Computed values

- regular Ge-Ge bond plus F near the nitrided-GeO$_{2}$-on-Ge(001) interface, 1.1 Å into the Ge from interface 2: r²SCAN (remark: one site in one model; one charge is only metastable; the same calculation in HSE06 missed its lab check) thermodynamic charge-state transition energy (+1/0) from the top of the germanium valence band 0.52 eV
- H interstitial close to the Ge(001)/HfO$_{2}$ interface, 0.2 Å into the amorphous HfO2 from interface 1, the upper (001) face of Ge against HfO2, bonded to 1 O at charge +1, bonded to 1 O at charge -1: TASK (remark: one site in one model; includes a wider rearrangement of the stack; the H stays a proton, with its electrons on the stack's own atoms; its depth differs with its charge; the same calculation in HSE06 missed its lab check) thermodynamic charge-state transition energy (+1/-1) from the top of the germanium valence band 0.58 eV
- V_Ge near the SiO$_{2}$/Ge(001) interface, 4.9 Å into the Ge from interface 1, at a site bonded to 4 Ge: TASK (remark: one site in one model; one charge is only metastable; a nearby site is lower; a lower state of another sort isn't counted; not converged with the cell's size; the same calculation in HSE06 missed its lab check) thermodynamic charge-state transition energy (-3/-4) from the top of the germanium valence band 1.05 eV